Calculations on the Si(OH)₃-NHSiH₃ + H₃PO₄ reaction in water (Si–N bond breaking, silicon nitride cluster model) (6 further explicit waters, etchant at 1 mol/L, associative path) with LC-ωPBE-D3(BJ)/SMD//B3LYP-D4 (remark: this method missed its lab check) yield a Gibbs free energy of the reactant complex relative to the separated reactants at 25 °C of 17.1 kJ/mol, a ΔG‡(TS1) vs. separated reactants (Si–O formation, 25 °C) of 38.1 kJ/mol, a free energy ΔG of the reaction intermediate referenced to infinitely separated reactants (adduct, 25 °C) of 2.4 kJ/mol, a ΔG of TS2 vs. separated reactants (Si–N cleavage, 25 °C) of 33.6 kJ/mol and a Gibbs free energy of the product complex relative to the separated reactants at 25 °C of -26.1 kJ/mol.
With r2SCAN-D4/SMD//B3LYP-D4, we obtain for the SiF₃-NHSiH₃ + HF reaction in water (Si–N bond breaking, silicon nitride cluster model) (no further explicit waters, etchant at 1 mol/L, associative path) (remark: this method missed its lab check) a Gibbs free energy of the reactant complex relative to the separated reactants at 25 °C of 17.6 kJ/mol, a ΔG_TS1 referenced to the separate reactants (Si–F bond making and H transfer, T = 25 °C) of 71.3 kJ/mol, a free energy ΔG of the reaction intermediate referenced to infinitely separated reactants (adduct, 25 °C) of -58.8 kJ/mol and a Gibbs free energy of the product complex relative to the separated reactants at 25 °C of -22.8 kJ/mol.
Calculations on Si-O bond breaking by OH⁻(aq) in SiO₂ modeled as a Si(OSiH₃)(OH)₂-OSiH₃ cluster (1 further explicit water, etchant at 1 mol/L, associative path) with ωB97M-V/SMD//B3LYP-D4 (remark: this method missed its lab check; with so few waters the separated reactants lie too high, so the etchant seems too reactive) yield a Gibbs free energy of the reactant complex relative to the separated reactants at 25 °C of -31.6 kJ/mol, a ΔG_TS1 referenced to the separate reactants (Si–O bond making and H transfer, T = 25 °C) of 20.0 kJ/mol, a free energy ΔG of the reaction intermediate referenced to infinitely separated reactants (adduct, 25 °C) of -29.3 kJ/mol, a ΔG of TS2 vs. separated reactants (Si–O cleavage, 25 °C) of -1.5 kJ/mol and a Gibbs free energy of the product complex relative to the separated reactants at 25 °C of -31.0 kJ/mol.
Calculations on aqueous Si-Br bond hydrolysis in the halogen-etched Si model cluster Si(SiH₃)₃-Br (2 further explicit waters, in pure water, associative path) with r2SCAN-D4/SMD//B3LYP-D4 (remark: this method missed its lab check) yield a Gibbs free energy of the reactant complex relative to the separated reactants at 25 °C of 22.8 kJ/mol, a free energy ΔG of the reaction intermediate referenced to infinitely separated reactants (adduct, 25 °C) of 12.9 kJ/mol, a G_rel of transition state 2 (H transfer and Si–Br bond rupture, 25 °C, zero at the isolated reactants) of 15.6 kJ/mol and a Gibbs free energy of the product complex relative to the separated reactants at 25 °C of 1.6 kJ/mol.
With ωB97M-V/SMD//B3LYP-D4, we obtain for the Si–N bond-breaking reaction of Si(NH₂)₂(OH)-NH₂ (a cluster representing silicon nitride) with HF and HCl in water (3 further explicit waters, etchant at 1 mol/L, its parts already together, associative path) (remark: this method missed its lab check) a Gibbs free energy of the reactant complex relative to the separated reactants at 25 °C of -36.9 kJ/mol, a ΔG‡(TS1) vs. separated reactants (Si–O formation, 25 °C) of -27.5 kJ/mol, a ΔG of the first intermediate (adduct) vs. separated reactants at 25 °C of -61.2 kJ/mol, a free energy at 25 °C of the second activated complex (2 hydrogen transfers) relative to the sum of the individual reactant free energies of -40.5 kJ/mol, a ΔG(separated reactants → adduct Int2) at 25 °C of -97.5 kJ/mol and a Gibbs energy ΔG of transition state 3 (involving 2 hydrogen transfers) at 25 °C referenced to the reactants at infinite separation of -78.0 kJ/mol.
With LC-ωPBE-D3(BJ)/SMD//B3LYP-D4, we obtain for the aqueous cleavage of the Si-Si bond of Si(SiH3)(OH)2-SiH3 (a cluster model of silicon) by HF (4 further explicit waters, etchant at 1 mol/L, associative path) (remark: this method missed its lab check) a Gibbs free energy of the reactant complex relative to the separated reactants at 25 °C of 21.7 kJ/mol, a ΔG‡(TS1) vs. separated reactants (Si–F formation, 25 °C) of 63.5 kJ/mol, a free energy ΔG of the reaction intermediate referenced to infinitely separated reactants (adduct, 25 °C) of 46.0 kJ/mol, a relative Gibbs energy of TS2 at 25 °C (Si-Si bond cleavage and 2 H transfers, separated reactants = 0) of 90.0 kJ/mol and a Gibbs free energy of the product complex relative to the separated reactants at 25 °C of -95.6 kJ/mol.
Calculations on Si-Sn bond oxidation in SiGeSn (modeled as a SiH₃-SnH₃ cluster) by peracetic acid (PAA) in aqueous solution (3 further explicit waters, etchant at 1 mol/L, multistep oxidation) with r2SCAN-D4/SMD//B3LYP-D4 (remark: this method missed its lab check) yield a Gibbs free energy of the reactant complex relative to the separated reactants at 25 °C of 25.4 kJ/mol, a free energy ΔG of the reaction intermediate referenced to infinitely separated reactants (adduct, 25 °C) of 73.5 kJ/mol, a ΔG‡ of TS2 measured from the separated reactants at 25 °C (Sn–O formation with Si–Sn and O–O scission and H transfer) of 77.4 kJ/mol and a Gibbs free energy of the product complex relative to the separated reactants at 25 °C of -393.2 kJ/mol.
Calculations on the aqueous cleavage of the B-O bond of B(OH)F-OSi(OH)3 (a cluster model of borosilicate glass) by HF with H3PO4 (3 further explicit waters, etchant at 1 mol/L, its parts already together, associative path) with r2SCAN-D4/SMD//B3LYP-D4 (remark: this method missed its lab check) yield a Gibbs free energy of the reactant complex relative to the separated reactants at 25 °C of 9.9 kJ/mol, a ΔG_TS1 referenced to the separate reactants (B–F bond making and H transfer, T = 25 °C) of 24.4 kJ/mol, a ΔG of the first intermediate (adduct) vs. separated reactants at 25 °C of -15.9 kJ/mol, a free energy at 25 °C of the second activated complex (2 hydrogen transfers) relative to the sum of the individual reactant free energies of -1.9 kJ/mol, a ΔG(separated reactants → adduct Int2) at 25 °C of -27.0 kJ/mol and a Gibbs free energy of the product complex relative to the separated reactants at 25 °C of -22.0 kJ/mol.
With DLPNO-CCSD(T)/CBS//B3LYP-D4 plus ωB97M-V/SMD solvation, we obtain for Si-C bond breaking by NH₂O⁻ in the water-solvated Si(OH)₂F-CH₃ cluster model of a low-permittivity organosilicate (3 further explicit waters, etchant at 1 mol/L, associative path) (remark: this method missed its lab check) a Gibbs free energy of the reactant complex relative to the separated reactants at 25 °C of -31.7 kJ/mol, a ΔG‡(TS1) vs. separated reactants (Si–O formation, 25 °C) of 15.3 kJ/mol, a ΔG of the first intermediate (adduct) vs. separated reactants at 25 °C of -14.0 kJ/mol, a relative Gibbs energy of TS2 (Si-O formation and H transfer, 25 °C, separated reactants = 0) of 75.8 kJ/mol, a ΔG(separated reactants → adduct Int2) at 25 °C of 60.0 kJ/mol and a Gibbs free energy of TS3 relative to separated reactants, Si-C cleavage with H transfer, at 25 °C of 123.2 kJ/mol.
With ωB97M-V/C-PCM//B3LYP-D4, we obtain for the aqueous scission of the silicon–germanium bond in SiH₂(OH)-GeH₃ (a molecular model for SiGe) by HF in the presence of H₃O⁺ (3 further explicit waters, etchant at 1 mol/L, its parts already together, associative path) (remark: this method missed its lab check) a Gibbs free energy of the reactant complex relative to the separated reactants at 25 °C of 32.5 kJ/mol, a ΔG_TS1 referenced to the separate reactants (Si–F bond making and H transfer, T = 25 °C) of 81.0 kJ/mol, a free energy ΔG of the reaction intermediate referenced to infinitely separated reactants (adduct, 25 °C) of 82.5 kJ/mol, a relative Gibbs energy of TS2 at 25 °C (Si-Ge cleavage and 2 H transfers, separated reactants set to zero) of 103.8 kJ/mol and a Gibbs free energy of the product complex relative to the separated reactants at 25 °C of -87.6 kJ/mol.
With DLPNO-CCSD(T)/CBS//B3LYP-D4 plus ωB97M-V/SMD solvation, we obtain for oxidation of the GeH₃-H Ge-H bond by H₂O₂ in F⁻-containing aqueous solution (3 further explicit waters, etchant at 1 mol/L, its parts already together, one-step oxidation) (remark: this method missed its lab check) a Gibbs free energy of the reactant complex relative to the separated reactants at 25 °C of 19.5 kJ/mol, a GTS − G_reactants (separated reactants) for forming Ge-O and H-O, breaking Ge-H and O-O and transferring H, at 25 °C of 165.0 kJ/mol and a Gibbs free energy of the product complex relative to the separated reactants at 25 °C of -345.6 kJ/mol.
Calculations on the aqueous cleavage of the Si-O bond of Si(OH)3-OB(OH)3⁻ (a cluster model of borosilicate glass) by H3PO4 with H3O⁺ (3 further explicit waters, etchant at 1 mol/L, its parts already together, associative path) with ωB97M-V/SMD//B3LYP-D4 (remark: this method missed its lab check) yield a Gibbs free energy of the reactant complex relative to the separated reactants at 25 °C of -38.3 kJ/mol, a ΔG‡(TS1) vs. separated reactants (Si–O formation, 25 °C) of 15.4 kJ/mol, a ΔG of the first intermediate (adduct) vs. separated reactants at 25 °C of 12.0 kJ/mol, a Gibbs energy ΔG of transition state 2 (transfer of hydrogen) relative to the infinitely separated reactants at 25 °C of 18.0 kJ/mol, a ΔG(separated reactants → adduct Int2) at 25 °C of 9.5 kJ/mol and a ΔG(TS3, Si–O cleavage) vs. separated reactants at 25 °C of 10.8 kJ/mol.
With PBE0-D3(BJ)/SMD//B3LYP-D4, we obtain for the reaction SiH(CH₃)₂-OSiH₃ + HF₂⁻ (aqueous Si–O cleavage, cluster model for silylated oxides or low-k films) (3 further explicit waters, etchant at 1 mol/L, associative path) (remark: this method missed its lab check) a Gibbs free energy of the reactant complex relative to the separated reactants at 25 °C of 32.0 kJ/mol, a ΔG‡(TS1) vs. separated reactants (Si–F formation, 25 °C) of 84.9 kJ/mol, a free energy ΔG of the reaction intermediate referenced to infinitely separated reactants (adduct, 25 °C) of 55.9 kJ/mol, a G_rel of transition state 2 (H transfer and Si–O bond rupture, 25 °C, zero at the isolated reactants) of 70.4 kJ/mol and a Gibbs free energy of the product complex relative to the separated reactants at 25 °C of 32.4 kJ/mol.
Calculations on Mo-O bond breaking by HF₂⁻(aq) in MoO₃ modeled as a MoO₂(OH)-OMoO₂OH cluster (2 further explicit waters, etchant at 1 mol/L, a path on which the metal first binds the new group) with PBE0-D3(BJ)/SMD//B3LYP-D4 (remark: this method missed its lab check; includes the metal's uptake of water; the metal may hold too few waters; forms with a further bridge, which can be much lower, were left out) yield a Gibbs free energy of the reactant complex relative to the separated reactants at 25 °C of -9.6 kJ/mol, a ΔG‡(TS1) vs. separated reactants (Mo–F formation, 25 °C) of -0.1 kJ/mol, a Gibbs energy change at 25 °C from the separated reactants to the first intermediate (bond uncleaved, metal bearing a new group other than water) of -32.5 kJ/mol, a relative Gibbs energy of TS2 (Mo-F formation and H transfer, 25 °C, separated reactants = 0) of -17.3 kJ/mol, a G_rel of intermediate 2 after coordination of a new non-water ligand to the metal and before bond cleavage (25 °C, reference: separated reactants) of -17.1 kJ/mol and a free energy of the third activated complex (H transfer) relative to the sum of the individual reactant free energies at 25 °C of -16.0 kJ/mol.
Calculations on Si-Ge bond breaking by OH⁻(aq) in SiGe modeled as a Si(GeH₃)(OH)F-GeH₃ cluster (3 further explicit waters, etchant at 1 mol/L, associative path) with PBE0-D3(BJ)/SMD//B3LYP-D4 (remark: this method missed its lab check) yield a Gibbs free energy of the reactant complex relative to the separated reactants at 25 °C of -20.8 kJ/mol, a ΔG(separated reactants → TS1) for Si-O formation with 2 H transfers at 25 °C of 22.3 kJ/mol, a ΔG of the first intermediate (adduct) vs. separated reactants at 25 °C of -17.3 kJ/mol, a ΔG of TS2 vs. separated reactants (Si–Ge cleavage, 25 °C) of -13.5 kJ/mol, a ΔG(separated reactants → Int2) at 25 °C, with the bond cleaved and a new substituent on the central atom of -41.1 kJ/mol and a free energy of the third activated complex (H transfer) relative to the sum of the individual reactant free energies at 25 °C of -38.0 kJ/mol.
With r2SCAN-D4/SMD//B3LYP-D4, we obtain for the aqueous reaction Ti(OH)₃-OSi(OH)₃ + H₃PO₄ (Ti–O cleavage, Ti silicate cluster model) (3 further explicit waters, etchant at 1 mol/L, a path on which the metal first binds the new group) (remark: this method missed its lab check; includes the metal's uptake of water; the metal may hold too few waters; forms with a further bridge, which can be much lower, were left out) a Gibbs free energy of the reactant complex relative to the separated reactants at 25 °C of -23.3 kJ/mol, a Gibbs energy change at 25 °C from the separated reactants to the first intermediate (bond uncleaved, metal bearing a new group other than water) of -43.2 kJ/mol, a Gibbs energy of the Ti–O bond-forming transition state (TS2) at 25 °C measured from the reactants at infinite separation of -15.1 kJ/mol, a G_rel of intermediate 2 after coordination of a new non-water ligand to the metal and before bond cleavage (25 °C, reference: separated reactants) of -46.5 kJ/mol and a free energy of the third activated complex (H transfer) relative to the sum of the individual reactant free energies at 25 °C of -21.5 kJ/mol.
With PBE0-D3(BJ)/SMD//B3LYP-D4, we obtain for the wet-etch step in which H₃PO₄ in water breaks the Si-N bond of the SiCN cluster model SiF₃-N(CH₃)SiH₃ (3 further explicit waters, etchant at 1 mol/L, associative path) (remark: this method missed its lab check) a Gibbs free energy of the reactant complex relative to the separated reactants at 25 °C of 29.8 kJ/mol, a ΔG‡(TS1) vs. separated reactants (Si–O formation, 25 °C) of 38.9 kJ/mol, a ΔG of the first intermediate (adduct) vs. separated reactants at 25 °C of 17.0 kJ/mol, a Gibbs energy ΔG of transition state 2 (transfer of hydrogen) relative to the infinitely separated reactants at 25 °C of 27.0 kJ/mol, a ΔG(separated reactants → adduct Int2) at 25 °C of -15.3 kJ/mol and a Gibbs free energy of TS3 (Si-O bond formation) relative to the separated reactants at 25 °C of 14.7 kJ/mol.
Calculations on the aqueous cleavage of the Si-Ge bond of Si(OH)3-GeH3 (a cluster model of SiGe) by HF with H3O⁺ (3 further explicit waters, etchant at 1 mol/L, its parts already together, associative path) with ωB97M-V/C-PCM//B3LYP-D4 (remark: this method missed its lab check) yield a Gibbs free energy of the reactant complex relative to the separated reactants at 25 °C of 17.8 kJ/mol, a ΔG(separated reactants → TS1) for Si-F formation with 2 H transfers at 25 °C of 68.5 kJ/mol, a ΔG of the first intermediate (adduct) vs. separated reactants at 25 °C of 54.8 kJ/mol, a ΔG of TS2 vs. separated reactants (Si–Ge cleavage, 25 °C) of 90.9 kJ/mol, a ΔG(separated reactants → Int2) at 25 °C, with the bond cleaved and a new substituent on the central atom of 81.3 kJ/mol and a Gibbs free energy of the product complex relative to the separated reactants at 25 °C of -90.8 kJ/mol.
With PBE0-D3(BJ)/SMD//B3LYP-D4, we obtain for the aqueous cleavage of the Ge-H bond of GeH3-H by water (helped by H3PO4) (3 further explicit waters, etchant at 1 mol/L, direct path with no adduct) (remark: this method missed its lab check) a Gibbs free energy of the reactant complex relative to the separated reactants at 25 °C of 29.5 kJ/mol, a ΔGTS relative to the free reactants at 25 °C (Ge–O formed, Ge–H broken, 2 H transferred) of 155.1 kJ/mol and a Gibbs free energy of the product complex relative to the separated reactants at 25 °C of 24.8 kJ/mol.
With ωB97M-V/SMD//B3LYP-D4, we obtain for the aqueous oxidation of the Si-Si bond of SiH(OSiH3)2-SiH3 (a cluster model of silicon's native oxide) by peracetic acid with HF (3 further explicit waters, etchant at 1 mol/L, its parts already together, multistep oxidation) (remark: this method missed its lab check) a Gibbs free energy of the reactant complex relative to the separated reactants at 25 °C of 30.9 kJ/mol, a ΔG(separated reactants → TS1) for Si-O formation with 3 H transfers at 25 °C of 73.4 kJ/mol, a free energy ΔG of the reaction intermediate referenced to infinitely separated reactants (adduct, 25 °C) of 66.7 kJ/mol, a ΔG(25 °C) for separated reactants → TS2 (Si–Si and O–O cleavage with Si–O formation and H transfer) of 94.6 kJ/mol and a Gibbs free energy of the product complex relative to the separated reactants at 25 °C of -532.8 kJ/mol.
Calculations on the aqueous cleavage of the Si-O bond of Si-OH at a bridgehead of the cage Si(OSiH2O)3SiH (a cluster model of SiO2) by OH⁻ (3 further explicit waters, etchant at 1 mol/L, associative path) with PBE0-D3(BJ)/SMD//B3LYP-D4 (remark: this method missed its lab check) yield a Gibbs free energy of the reactant complex relative to the separated reactants at 25 °C of -15.4 kJ/mol, a ΔG_TS1 referenced to the separate reactants (Si–O bond making and H transfer, T = 25 °C) of 51.4 kJ/mol, a free energy ΔG of the reaction intermediate referenced to infinitely separated reactants (adduct, 25 °C) of 9.7 kJ/mol, a ΔG of TS2 vs. separated reactants (Si–O cleavage, 25 °C) of 56.3 kJ/mol and a Gibbs free energy of the product complex relative to the separated reactants at 25 °C of -16.1 kJ/mol.
With PBE0-D3(BJ)/SMD//B3LYP-D4, we obtain for the aqueous oxidation of the Si-Si bond of SiF-Si at a corner of a ten-atom cage cut from silicon and capped with H, as on a (111) face (a cluster model of silicon) by peracetic acid with HF (3 further explicit waters, etchant at 1 mol/L, its parts already together, multistep oxidation) (remark: this method missed its lab check) a Gibbs free energy of the reactant complex relative to the separated reactants at 25 °C of 20.5 kJ/mol, a ΔG(separated reactants → TS1) for Si-O formation with 3 H transfers at 25 °C of 69.0 kJ/mol, a free energy ΔG of the reaction intermediate referenced to infinitely separated reactants (adduct, 25 °C) of 63.6 kJ/mol, a G_rel of TS2 (Si–O formation, Si–Si and O–O scission, 2 × H transfer, 25 °C, zero at isolated reactants) of 76.9 kJ/mol and a Gibbs free energy of the product complex relative to the separated reactants at 25 °C of -458.5 kJ/mol.
With PBE0-D3(BJ)/SMD//B3LYP-D4, we obtain for the wet-etch step in which H₃PO₄ in water breaks the Si-N bond of the SiCN cluster model Si(OH)₃-N(CH₃)SiH₃ (3 further explicit waters, etchant at 1 mol/L, associative path) (remark: this method missed its lab check) a Gibbs free energy of the reactant complex relative to the separated reactants at 25 °C of 3.2 kJ/mol, a ΔG‡(TS1) vs. separated reactants (Si–O formation, 25 °C) of 31.3 kJ/mol, a free energy ΔG of the reaction intermediate referenced to infinitely separated reactants (adduct, 25 °C) of 0.0 kJ/mol and a Gibbs free energy of the product complex relative to the separated reactants at 25 °C of -60.5 kJ/mol.
With r2SCAN-D4/SMD//B3LYP-D4, we obtain for wet-chemical Ge-H bond oxidation by aqueous H₂O₂ in a Ge(GeH₃)(SiH₃)₂-H cluster representing SiGe (3 further explicit waters, etchant at 1 mol/L, one-step oxidation) (remark: this method missed its lab check) a Gibbs free energy of the reactant complex relative to the separated reactants at 25 °C of 28.1 kJ/mol, a GTS − G_reactants (separated reactants) for forming Ge-O and H-O, breaking Ge-H and O-O and transferring H, at 25 °C of 85.2 kJ/mol and a Gibbs free energy of the product complex relative to the separated reactants at 25 °C of -327.4 kJ/mol.